First-principles data

PBEsol gives BSi2P [I-42d] an elastic stiffness coefficient c44 of 115.4 GPa, a Voigt-Reuss-Hill Poisson ratio ν_VRH of 0.191, an estimated Vickers hardness (empirical correlation) of 14.52 GPa, a longitudinal wave velocity of the polycrystalline aggregate of 9.670 km/s, a transverse elastic wave velocity in the polycrystal of 5.975 km/s and a θ_D from elastic constants of 793.9 K.
PET-OMat-S (machine-learned potential) gives Ru2CuAl [Fm-3m] an incompressibility of 200 GPa.
HISS gives ordered GaP0.6Sb0.4 [R3m] (+1.6% uniaxial strain parallel to [11-20]) a calculated energy gap of 0.68 eV.
BEEF-vdW predicts that MgSc2In [P4/mmm] has a D(E) averaged from about 0.2 eV below to about 0.2 eV above E_F of 0.921 states/eV per atom and a Fermi velocity averaged over the Fermi surface of 2.604 10⁵ m/s.
MACE-MPA-0 (machine-learned potential) predicts that ScCoMnGe2 [F222] has a V/N of 15.4 Å³/atom.
HSE06+BSE gives Cs2AuI [Fm-3m] a lowest direct exciton binding energy of 0.911 eV, an optical gap (lowest bright exciton) of 2.711 eV and a 589 nm refractive index with excitonic contributions included of 2.392.
HSE06 gives MnPdNi4 [F-43m] a calculated energy gap of 0.00 eV.
PBEsol predicts that AlBiO4 [Cmcm] has a lowest optical phonon frequency at Γ (imaginary shown as negative) of -132.2 1/cm.